formula & symmetry & system & theory & remark & result \\
\hline
ZrI$_4$ & C2/c & - & rev-vdW-DF2 & not checked against measurements; has imaginary modes & Δ$_f$H at T = 298 K, harmonic, referenced to Zr(s) + I2(g) at p(I2) = 1 bar -1.230 eV atom⁻¹ \\
bulk HfF4 & C2/c & etch reaction HfF4(s) + 2 CF3COOH(g) → HfF2(CF3COO)2(g) + 2 HF(g) & RPBE//r2SCAN+rVV10 & only r2SCAN+rVV10 has a lab check's verdict & net reaction energy per atom removed 1.33 eV \\
SiF4 adsorbed on bare MgO(100) & - & coverage 0.71 per nm², intact & r2SCAN+rVV10 & - & Bader charge on the adsorbate (net, positive for electron loss) -0.15 e; vacuum level shift ΔE$_{vac}$ due to adsorption 0.54 eV \\
pseudomorphic Cu on clean ZrN(100) & - & - & r2SCAN+rVV10 & this method missed its lab check on wetting & formation energy per atom of monolayer 1 relative to the unstrained bulk metal (negative = wetting) 1.15 eV; layer 2 addition energy per atom, relative to the equilibrium bulk metal -0.47 eV; layer 3 addition energy per atom, relative to the equilibrium bulk metal 0.36 eV; γ(1 ML/substrate) − γ(bare substrate), with μ$_{metal}$ = E$_{bulk}$ 1.77 J/m2; adsorption energy per atom of the first monolayer, free-atom reference (positive = exothermic) 2.98 eV \\